Simulation summary

## homogeneous gas reaction in which Ni(PF3)3 oxidatively adds SiH2Cl2 to afford Ni(SiH2Cl)Cl(PF3)3
ωB97X-D3(BJ) results
remark: a species has a lower, rearranged form
Hirshfeld charge on the Ni in the product: -0.20 e

## homogeneous gas reaction in which Ni(PF3)3 oxidatively adds SiH4 to afford NiH(SiH3)(PF3)3
ωB97X-D3(BJ) results
remark: a species has a lower, rearranged form; a species is a high-lying triplet, not what would really form
Hirshfeld charge on the Ni in the product: -0.13 e